- InGaZnO4 (R3m) with V on 11.1% of the Zn sites (1.4×10²¹ cm⁻³), crystal with Ga and Zn in separate layers, periodic array of neutral dopants, at the undoped r2SCAN lattice, no spin-orbit coupling: HSE06 on r2SCAN geometries (remark: this method missed its lab check) calculated ΔE_g (undoped host, same electron density, jellium background) -0.130 eV, increase in the optical gap ΔE_g,opt (undoped host, equal electron density in jellium) 1.257 eV, Drude effective mass of the pure host with as many conduction electrons on a homogeneous positive background 0.443 mₑ, bare free-carrier plasmon energy of the impurity-free host with the same number of added electrons in jellium 2.06 eV
- amorphous In-Ga oxide (In:Ga = 1:5), Ga atom (with a share of the trapped electrons; neighbours O at 1.89, 1.90 and 2.03 Å; nearest metal In at 2.62 Å; 2.48 Å from the defect) at interstitial H (charge -1; as a hydroxyl; nearest metals Ga at 2.5 Å, Ga at 2.5 Å, Ga at 2.6 Å, Ga at 2.6 Å and Ga at 3.0 Å): r²SCAN (remark: such values missed their lab check; a learned potential made the glass; metals trap two of the electrons, and in HSE06 such forms are almost never as stable as charge +1) gallium-71 quadrupolar coupling C_Q 25.2 MHz, EFG asymmetry parameter η 0.83
- reaction H2* + O* → OH* + H* on Si-terminated Mo3Si(110) precovered with 14.8 O per nm², 1.35 nm² surface supercell: harmonic transition-state theory on optB88-vdW//rev-vdW-DF2 (remark: the same calculation in rev-vdW-DF2 missed its lab check on clean surfaces' barriers; the surface itself rearranges; the layer rearranges into a higher form than its reference, and a lower one may exist; the layer has a lower arrangement that the search missed; may be too fast, as any rise to the separated fragments isn't counted) log10 of the backward rate constant in site⁻¹ s⁻¹ at 300 °C and unit coverages -11.3
- gas-phase ion-pair formation e⁻ + Zr(OMe)4(NHMe2) → Zr(OMe)3(NHMe2)⁺ + OCH3⁻ + e⁻: B2GP-PLYP-D3(BJ)//ωB97X-D3(BJ) (remark: not checked against measurements) thermodynamic threshold (T = 0 K) 7.45 eV
- gaseous SnMe(OMe)3, name: trimethoxo(methyl)tin: binary-encounter-Bethe (BEB) theory on G0W0 levels//ωB97X-D3(BJ) (remark: not checked against measurements) total electron-impact ionization cross section Q_ion(100 eV) 20.9 Å², total electron-impact ionization cross section Q_ion(200 eV) 16.9 Å², total electron-impact ionization cross section Q_ion(500 eV) 10.1 Å², total electron-impact ionization cross section Q_ion(1000 eV) 6.14 Å²
- Ni(111) (clean surface), ordered monolayer of the alkyne C12H5F17 (R-C≡CH → RCC* + ½ H2, R = 1H,1H,2H,2H-perfluorodecyl), 3.21 × 10¹⁴ molecules/cm², 1 per cell: rev-vdW-DF2 (remark: this kind of calculation missed its lab check; such changes were mostly too negative) overlayer-induced change in work function ΔW -0.10 eV
- zinc-blende silicon carbide, substitutional Au impurity at the Si site, net magnetization 2 μB (q = -1), 1 μB (q = -2): HISS (remark: the spin is unsure; such barriers missed their lab check, and real ones can be far lower) classical electron-capture energy barrier from the crossing of the configuration-coordinate curves, initial charge -1 0.00 eV, Marcus activation energy for electron capture by the defect in charge state -1 0.00 eV
- β-Si3N4(0001) with 6.0 NH2 and 6.0 NH per nm², band of the antisymmetric C-H stretch of CH3 bonded to N (one mode per cell) at the reacting site after the step N-Hf(NH2)(NEtMe)2* + NH3 → N-Hf(NH2)2(NEtMe)* + HNEtMe (earlier: Hf(NEtMe)4 binds at N-H and loses NEtMe as HNEtMe, then NH3 replaces the grafted group's NEtMe with NH2, releasing HNEtMe), 1.5 nm² cell: GGA-PBEsol (remark: not checked against measurements; the product may have lower forms; rough, from few k-points) sum of the two in-plane components of the infrared intensity per cell 23 km/mol
- isolated copper adatom on a two-layer pseudomorphic copper film on the (110) surface of tungsten: GGA-PBEsol (remark: the same calculation in r2SCAN+rVV10 missed its lab check on metal adatoms; the adatom is partly embedded, or the surface buckles under it; the added element's arrangement is assumed) ΔE_ads from the free atom (negative = exothermic) -3.870 eV
- amorphous silicon oxyfluoride (SiOF) whose F atomic fraction is 7% (represented by Si₃₆F₈O₆₈), reaction Si-O + H2S → Si-SH + H-O of one molecule with one Si-O bond, scissile bond of 1.63 Å chosen to give a low-energy product, attacked Si center 4-fold coordinated by O, departing O 2-fold by Si with a bond angle of 128°: transition-state theory on r2SCAN+rVV10 (remark: not checked against measurements; the glass is a bond-switching model; rough, as the saddle's unstable mode wasn't resolved; no tunnelling or back reaction) log₁₀ A (pre-exponential factor A in s⁻¹, with zero-point correction, 900 °C) 11.6
- wurtzite ZnO co-doped with Na (25% of cation sites) and Al (25% of cation sites), fully relaxed, single Zn₂₄Na₁₂Al₁₂O₄₈ SQS: r²SCAN (remark: the same calculation in r2SCAN+rVV10 missed its lab check) basal-plane high-frequency permittivity ε_∞,11, 3 ∥ c 3.40, extraordinary component of the high-frequency dielectric tensor, E ∥ c 3.45
- a Si dangling bond (backed by three Si) near the interface of HfSiO4 on Si(001), 0.5 Å into the Si from interface 2, the lower (001) face of Si against HfSiO4, total charge 0, reaction: Si-F + H2O → Si-OH + HF: HSE06 + transition-state theory with a kT/h prefactor (remark: one path at one site in one model; an end point may not be fully relaxed; not checked against measurements) log10 of the zero-point-energy-corrected forward reaction frequency in Hz (s⁻¹) at 125 °C 6.0, log10 of the zero-point-energy-corrected forward reaction frequency in Hz (s⁻¹) at 400 °C 9.1, base-10 logarithm of the reverse rate constant (s⁻¹) including zero-point energy at 125 °C 4.8, base-10 logarithm of the reverse rate constant (s⁻¹) including zero-point energy at 400 °C 8.3
- wurtzite-phase AlN in which phosphorus occupies 4.17% of the anion positions, free of stress, Al₄₈P₂N₄₆ per cell, coherent 180° polarization switching through the hexagonal layered form: r2SCAN+rVV10 (remark: this method missed its lab check; real films switch at far lower fields) intrinsic E_c from the steepest slope of the path (forward) 36.7 MV/cm, intrinsic coercive field from the maximum slope of the switching path, backward 36.8 MV/cm
- NH₃ on the Al/Cu-terminated (101) facet of the θ phase of CuAl₂: detailed balance with unit sticking on optB88-vdW//rev-vdW-DF2 (remark: the same calculation in rev-vdW-DF2 missed its lab check on binding energies) log10 of the desorption rate constant in s⁻¹ at 200 °C 7.5, log10 of the desorption rate constant in s⁻¹ at 300 °C 8.8, log10 of the desorption rate constant in s⁻¹ at 400 °C 9.8
- amorphous HfO₂ film with TaN(001) top and bottom electrodes and 4.8 × 10¹⁴ cm⁻² of extra oxygen, interstitial H (1.8 Å into the amorphous HfO2 from the electrode's outer plane; nearest its centre are H at 0.0 Å, Ta at 1.8 Å and Hf at 2.0 Å) in a stack: PBEsol on r2SCAN geometries (remark: atoms' shifts narrowly missed their lab check; one small model of the interface; the stack has a lower, rebuilt form) initial-state N 1s binding energy shift due to the defect, for a single atom 3.6 Å from the defect centre -0.08 eV, defect-induced initial-state O 1s binding-energy shift for one atom 3.6 Å from the defect center (lower-valued of 2 site types at that distance) -0.25 eV, mean initial-state O 1s core-electron binding energy shift (ΔCEBE) induced by the defect on 2 atoms lying 3.6 Å from its centre, the higher in value of 2 classes at that radius -0.11 eV
- gaseous BMe2(Me-amd), name: (N,N'-dimethylacetamidinato)dimethylborane: binary-encounter-Bethe (BEB) theory on G0W0 levels//ωB97X-D3(BJ) (remark: not checked against measurements) total electron-impact ionization cross section Q_ion(70 eV) 24.6 Å², total electron-impact ionization cross section Q_ion(100 eV) 23.8 Å², total electron-impact ionization cross section Q_ion(200 eV) 18.8 Å², total electron-impact ionization cross section Q_ion(500 eV) 10.9 Å², total electron-impact ionization cross section Q_ion(1000 eV) 6.62 Å²
- orthorhombic MoN (molybdenum mononitride) (Pnma), Sn impurity, chemical potentials bounded by the elemental phases or spontaneous vacancy formation, competing compounds not considered: PBEsol on r2SCAN geometries (remark: the same calculation in r2SCAN missed its lab check; the perfect host can distort, which makes this less sure; this route is in doubt) equilibrium activation energy for diffusion by the Mo vacancy mechanism, relative to its most stable site (Mo-rich limit) 3.28 eV, equilibrium activation energy Q for diffusion via Mo vacancies in the N-rich limit, measured from its lowest-energy site 2.21 eV
- CH₃CH₂CH₂CH₃ adsorbed on Al/Cu-terminated η2-CuAl (001) (b < c < a axis convention): optB88-vdW//rev-vdW-DF2 (remark: the same calculation in rev-vdW-DF2 missed its lab check on binding energies) adsorption free energy in the harmonic approximation at 200 °C and 10 Pa 0.61 eV, adsorption free energy in the harmonic approximation at 300 °C and 10 Pa 0.83 eV, adsorption free energy in the harmonic approximation at 400 °C and 10 Pa 1.05 eV
- non-crystalline In-Ga oxide of metal composition In:Ga = 1:2, O atom (neighbours Ga at 1.81 Å (which has 4 O), Ga at 1.88 Å (5 O), In at 2.14 Å (6 O)), defect-free quenched configuration #6, spectral broadening 1 eV, measured ZnO peak used as the energy calibration standard: r2SCAN with half a core hole (remark: such values missed their lab check; a learned potential made the glass) rising-edge energy at 0.25 Mb in the O K-edge absorption spectrum 532.51 eV, O K-edge absorption centroid position in the 528–548 eV window 539.40 eV, location of the 1st of 4 maxima in the O K-edge absorption cross-section 534.4 eV, O K-edge photoabsorption peak location (no. 2 of 4) 536.3 eV, oxygen K-edge NEXAFS peak position (3rd peak out of 4) 539.7 eV, O K-edge XANES peak energy (peak 4 of 4) 545.1 eV
- Ti at the coincidence interface of Ir(111) with N-terminated wurtzite AlN(000-1), one solute atom per 0.77 nm², matched at 4:3 surface cells, rotated by 30°, AlN strained by 1% and 1%: r²SCAN (remark: not checked against measurements; an idealized interface, with no sites tried inside the AlN; the fracture surfaces are metastable; includes a transfer of charge that parted faces wouldn't have) E_seg^FS, solute from a bulk substitutional site in Ir to the AlN fracture surface (negative = binding) -2.24 eV
- reaction Ru(cymene)(tmm)* → Ru(tmm)* + cymene* on Ru(0001) precovered with 3.8 NH per nm², 1.59 nm² cell, cymene: p-cymene, tmm: trimethylenemethane: harmonic transition-state theory on RPBE//rev-vdW-DF2 (remark: the path may rise further; any barrier to entering the layer is left out; only an estimate, as no saddle converged; may be too fast, as any rise to the separated fragments isn't counted) log10 of the probability of reaction per impinging gas molecule at 300 °C, provided the layer does not block it -29.3
- hydroxylated monoclinic HfO2(-111), with 2.3 terminal OH, 2.3 bridging OH and 2.3 H2O per nm², one impact of a neutral 50 eV Ar atom, perpendicular impact on a slab at 0 K, lateral offsets of 1.16 Å from H lying 0.2 Å above the uppermost host atom and 1.18 Å from O lying 0.3 Å below it, depth positive below that atom: r2SCAN molecular dynamics (remark: one trajectory, not a mean) depth coordinate of the projectile at time 0.8 fs -2.95 Å, depth coordinate of the projectile at time 5 fs -2.30 Å, depth coordinate of the projectile at time 9.2 fs -1.66 Å, depth coordinate of the projectile at time 13.4 fs -1.02 Å, depth coordinate of the projectile at time 17.8 fs -0.42 Å, depth coordinate of the projectile at time 22.7 fs 0.20 Å
- reaction MoO2F2(g) + 1/3 CH3CH(CH3)OH(g) → Mo(s) + CO2(g) + 1/3 H2O(g) + 2 HF(g): ωB97M(2) with measured sublimation enthalpies (remark: the same calculation in ωB97M-V missed its lab check) 298 K reaction enthalpy 0.74 eV
- reaction Ni(acac)2* → Ni(CH3C(O)CHC(CH2)O)(acac)* + H* on Ni/Si-terminated NiSi(010) (axes b < a < c), acac: acetylacetonate: RPBE//rev-vdW-DF2 (remark: the barrier may be far too high, as the path may not begin at the reactant's lowest pose; may include a sideways shift of the top layer, which this method favours) energy barrier for the surface reaction from the adsorbed initial state 1.03 eV
- clean monoclinic ZrO₂(1̄11) surface, C atom (bonded to N and 3 C; one of 2 alike) of intact adsorbed SiH2(NHtBu)2, at a coverage of 0.75/nm²: r2SCAN ΔSCF on r2SCAN+rVV10 geometries (remark: not checked against measurements) core-level C 1s binding-energy shift (relative to C bonded to N and 3 C in gaseous SiH2(NHtBu)2) -0.38 eV, initial-state part of the C 1s shift (relative to C bonded to N and 3 C in gaseous SiH2(NHtBu)2) 0.70 eV, final-state (screening) part of the C 1s shift (relative to C bonded to N and 3 C in gaseous SiH2(NHtBu)2) -1.08 eV
- Co/Ag(100) (single adatom): RPBE (remark: the same calculation in r2SCAN+rVV10 missed its lab check on barriers) activation energy for adatom hopping along the easiest direction 0.611 eV, exchange-mechanism migration barrier of the adatom at the surface 0.312 eV
- m-Hf₀.₅Zr₀.₅O₂ (1̄11) slab in vacuum (P21/c, 6 cation layers), Hf and Zr in alternate planes, with 2 H2O taken up on each face, doped with 1 Sr for Hf and 1 O vacancy per 44 Å² cell, dopants in the second cation layer at the face with the higher vacuum level before doping: LDA on r2SCAN+rVV10 geometries (remark: not checked against measurements; sensitive to the arrangement of H) change in vacuum level difference upon doping (initially higher-E_vac face minus initially lower-E_vac face) -0.58 eV
- amorphous InGaZnO4 with 6.9 OH per nm², band of the bend of OH bonded to two Zn (mixed with the bend of OH bonded to Ga; the higher in wavenumber of 2 such; one mode per cell) at the reacting site before the step O-H* + O-SiH2(NHtBu)* → (O)2SiH2* + tBuNH2 (earlier: SiH2(NHtBu)2 binds at O-H and loses NHtBu as tBuNH2), 1.2 nm² cell: rev-vdW-DF2 (remark: not checked against measurements; one small patch, and a learned potential made the glass) per-cell infrared absorption intensity for light polarized normal to the surface 1.3 km/mol
- gaseous InF2(OH), name: difluoro(hydroxo)indium: G0W0@ωB97X-D3(BJ)//ωB97X-D3(BJ) (remark: not checked against measurements) IE of occupied level 8, numbered from the top with degenerate levels merged 26.1 eV, IE of occupied level 9, numbered from the top with degenerate levels merged 26.6 eV, IE of occupied level 10, numbered from the top with degenerate levels merged 31.3 eV, IE of occupied level 11, numbered from the top with degenerate levels merged 35.4 eV
- Cu(100) (clean surface), ordered monolayer of the carboxylic acid C7H5F9O2 (R-COOH → RCOO* + ½ H2, R = 1H,1H,2H,2H-perfluorohexyl), 2.25 × 10¹⁴ molecules/cm², 1 per cell: BEEF-vdW on rev-vdW-DF2 geometries (remark: not checked against measurements) per-molecule reaction energy ΔE_r (from the uncoated surface and gaseous reactant, ΔE_r < 0 favorable) -1.02 eV, work function Φ of the uncoated substrate 4.73 eV
- gas-phase dissociative ionization e⁻ + InCl3(OMe2) → InCl2(OMe2)⁺ + Cl + 2 e⁻: CCSD(T)//ωB97X-D3(BJ) (remark: not checked against measurements) thermodynamic threshold (T = 0 K) 10.90 eV
- amorphous In-Ga-Zn-O (In:Ga:Zn = 2:1:3), O atom (bonded to 1 In and 2 Ga; 3.38 Å from the defect) at an O vacancy holding one H (charge +1; as H on metal; the missing O was bonded to 3 In; nearest metals In at 2.1 Å, In at 2.2 Å, In at 2.6 Å, Ga at 2.7 Å and Ga at 3.2 Å): LAK on r2SCAN geometries (remark: such values missed their lab check; a learned potential made the glass) ¹⁷O QCC (C_Q) 3.91 MHz